Compound & Theory & Remark & Result \\
\hline
dissociation of adsorbed SiH3I into adsorbed SiH3 and I on the Co/Si-terminated CoSi(100) surface & rev-vdW-DF2 & it probably has a faster way to split & Si-I distance in the transition state (breaking bond) 3.18 Å; magnitude of the transition state's imaginary frequency (rigid slab) 25 cm-1; net Bader charge on the adsorbate in the transition state -0.22 e; zero-point correction to the forward barrier -0.01 eV \\
the reaction SiI2* → SiI* + I* on Ni/Si-terminated NiSi(010) (axes b < a < c) & rev-vdW-DF2 & - & Si-I distance in the transition state (breaking bond) 3.06 Å; magnitude of the transition state's imaginary frequency (rigid slab) 110 cm-1; net Bader charge on the adsorbate in the transition state -0.31 e; zero-point correction to the forward barrier -0.01 eV \\
SiF2I2_ad → SiF2I_ad + I_ad on δ-Ni2Si (100) (Ni-terminated, axes b < a < c) & rev-vdW-DF2 & - & Si-I distance in the transition state (breaking bond) 2.49 Å; magnitude of the transition state's imaginary frequency (rigid slab) 72 cm-1; net Bader charge on the adsorbate in the transition state 0.04 e; zero-point correction to the forward barrier -0.01 eV \\
SiClI(ads) → SiCl(ads) + I(ads) on hexagonal MoSi2(10-11) (Si termination) & rev-vdW-DF2 & the saddle has no imaginary mode on a rigid slab; the barrier may be too low, as DFT didn't follow the whole path & Si-I distance in the transition state (breaking bond) 3.98 Å; net Bader charge on the adsorbate in the transition state -0.39 e; zero-point correction to the forward barrier -0.01 eV \\
I transfer from adsorbed SiCl2I to the Si/Ti-terminated C54-TiSi2(131) surface (unit cell with a < b < c) to give SiCl2* and I* & rev-vdW-DF2 & - & Si-I distance in the transition state (breaking bond) 2.97 Å; magnitude of the transition state's imaginary frequency (rigid slab) 47 cm-1; net Bader charge on the adsorbate in the transition state -0.64 e; zero-point correction to the forward barrier -0.01 eV \\
the reaction SiFI2* → SiFI* + I* on Si-terminated NiSi2(111) & rev-vdW-DF2 & - & Si-I distance in the transition state (breaking bond) 2.81 Å; magnitude of the transition state's imaginary frequency (rigid slab) 50 cm-1; net Bader charge on the adsorbate in the transition state -0.25 e; zero-point correction to the forward barrier -0.02 eV \\
surface step SiIOC(CH3)(CHC(CH3)(O))* → SiOC(CH3)(CHC(CH3)(O))* + I* on the Si-terminated CoSi2(111) surface & rev-vdW-DF2 & - & Si-I distance in the transition state (breaking bond) 2.98 Å; magnitude of the transition state's imaginary frequency (rigid slab) 43 cm-1; net Bader charge on the adsorbate in the transition state -1.32 e; zero-point correction to the forward barrier -0.01 eV \\
*SiCl2I → *SiCl2 + *I on TaSi2(10-12) (Si-terminated) & rev-vdW-DF2 & - & Si-I distance in the transition state (breaking bond) 3.31 Å; magnitude of the transition state's imaginary frequency (rigid slab) 52 cm-1; net Bader charge on the adsorbate in the transition state -0.54 e; zero-point correction to the forward barrier -0.01 eV \\
*SiCl3I → *SiCl3 + *I on NbSi2(10-12) (Si-terminated) & rev-vdW-DF2 & - & Si-I distance in the transition state (breaking bond) 2.74 Å; magnitude of the transition state's imaginary frequency (rigid slab) 66 cm-1; net Bader charge on the adsorbate in the transition state -0.30 e; zero-point correction to the forward barrier -0.02 eV \\